{"formula": "NaCuO", "sg": "#139", "case": "-2.4% (001) biaxial strain", "xc": "GGA-PBE", "energy relative to the unstrained cell [meV/atom]": 8.088}